compound & system & theory & remark & result \\
\hline
hydroxylated (101) face of α-cristobalite SiO2 with 4.9 OH nm⁻² present as single silanols & band of the bend of OH bonded to Si (mixed with the Si-O stretch of OH bonded to Si; motion of the slab's own bonds; 2 modes per cell) at the reacting site after the step O-Hf(C5H5)(NMe2)2* → O-HfH(C5H5)(NMe2)* + MeN=CH2 (earlier: HfCp(NMe2)3 binds at O-H and loses NMe2 as HNMe2), 1.6 nm² cell & PBEsol & such values missed their lab check in r2SCAN+rVV10; the product may have lower forms & intensity-weighted mean harmonic frequency 987 1/cm \\
otherwise H-saturated Si(110) surface & band of the bend of SiH bonded to three Si (the higher in wavenumber of 2 such; one mode per cell) at the reacting site before the step SiH3CH3(g) → SiH2CH3* + H* (at two bonded surface atoms (bare Si and bare Si)), 1.3 nm² cell & rev-vdW-DF2 & - & harmonic vibrational frequency 626 1/cm \\